DFT results

Cu₂SiSe₃ (No. 9), temperature: 600, bands: hse06, carriers: holes, doping: 19 by perturbation theory (r2SCAN) -> electronic relative permittivity ε_el provided to AMSET 10.2